Simulation summary

| Formula | Symmetry | Theory | Remark | Result |
|---|---|---|---|---|
| Cs2MnAuBr6 | I4/mmm | r2SCAN+U+rVV10 | - | DOS effective mass m$_d$* of the conduction band 1.8 m0; effective DOS N$_c$ (T = 300 K) 5.9e+19 per cm³; energy of the next same-spin conduction band above the lowest conduction band 2.35 eV; spin splitting between the conduction band edges 1.49 eV; m$_h$* 0.71 m0; density of states effective mass of holes 1.8 m0 |
| NiRhIr | #44 | r²SCAN | - | DOS at E$_F$ 1.27 per eV per atom |
| trigonal CsErNb₆Br₁₈ (cesium erbium niobium bromide) | P-31c | r2SCAN+rVV10 shifted to the HSE06 gap | 4f levels left out | theoretical excess of the optical onset over the energy gap 0.00 eV; direct absorption edge (α = 10 μm⁻¹) 1.41 eV; linear absorption coefficient (direct transitions, 589 nm) 0.00 per μm; η$_{max}$ of an ideal 0.5 μm thick solar cell (direct transitions only) 24.8 % |
| ordered Rb$_{0.4}$K$_{0.6}$F | #12 | r²SCAN | - | formation energy from the elements -2.86 eV per atom |